Simulation summary

We ran r2SCAN on a neutral B interstitial in TiNbC2 (space group P4/mmm) (32-atom cell) and found that its density of states within about 0.4 eV of the Fermi level is 0.314 states/eV per atom.
We ran r2SCAN+D3(BJ)-ATM+SOC on a (001)-oriented surface of Sr$_3$Au$_4$Cu$_2$ (space group C2/m) (8.4 Å film) and found that its surface energy is 0.78 J/m².
We ran PBEsol on Zr$_3$IrRh$_2$Zn$_3$ (space group P$\bar{6}$2m) and found that its density of states within about 0.2 eV of the Fermi level is 0.783 states/eV per atom, its shear modulus (Hill average) is 45.47 GPa, its Young's modulus (Hill average) is 124.6 GPa, its elastic constant C11 is 240.8 GPa, its elastic constant C12 is 148.1 GPa and its elastic constant C13 is 141.8 GPa.
When the (010) surface of Mg3S2Se (space group Immm) (10.6 Å film) is calculated with TASK, the electron affinity is 0.77 eV.
We ran PBEsol on a (100)-oriented surface of BaZn$_2$InSn (space group P4/nmm) (4.6 Å film) and found that its surface energy is 0.78 J/m².
We ran PET-OMAD-S (machine-learned potential) on a (100)-oriented surface of Ta$_4$Pt (space group I4/m) (7.1 Å film) and found that its surface energy is 2.55 J/m².
When neutral Ag$_\text{i}$ in Au$_5$AgSi (space group P4/mmm) (28-atom cell, from the pure elements) is calculated with PET-OMAD-S (machine-learned potential), the formation energy is 0.77 eV.
We ran OFR2 on neutral H$_\text{i}$ in Au$_2$CuSnTe$_4$ (space group I$\bar{4}$2m) (32-atom cell, from the pure elements) (remark: doubtful: it includes the strain energy of another functional's geometry) and found that its formation energy is 0.56 eV.